First-principles data

Boltzmann equation in the hybrid HSE06 gives CdHg2S3 in Cc (temperature: 300) a mean phonon thermal conductivity at 300 K from Boltzmann transport with the HSE06 hybrid functional of 1.18 W m⁻¹ K⁻¹, a phonon thermal conductivity κph in the direction where it is lowest, from the Boltzmann equation with HSE06 at 300 K of 1.08 W m⁻¹ K⁻¹, a max-to-min anisotropy ratio of the phonon thermal conductivity at 300 K from HSE06 BTE calculations of 1.16 and a phonon ⟨Γ/ω⟩ at 300 K (HSE06, BTE) of 4.19 %.
Boltzmann equation in the hybrid HSE06 predicts that stannite CuZn2GaSe4 in I-42m (temperature: 300, grain: 1) has a mean phonon thermal conductivity at 300 K from Boltzmann transport with the HSE06 hybrid functional of 8.52 W m⁻¹ K⁻¹, a phonon thermal conductivity κph in the direction where it is lowest, from the Boltzmann equation with HSE06 at 300 K of 8.15 W m⁻¹ K⁻¹, a max-to-min anisotropy ratio of the phonon thermal conductivity at 300 K from HSE06 BTE calculations of 1.14, a phonon ⟨Γ/ω⟩ at 300 K (HSE06, BTE) of 1.40 %, an off-diagonal fraction κOD/κL at 300 K from phonon Boltzmann transport at the HSE06 level of 2.00 % and an average lattice thermal conductivity at 300 K for a grain size of 1 nm (BTE, HSE06) of 0.430 W m⁻¹ K⁻¹.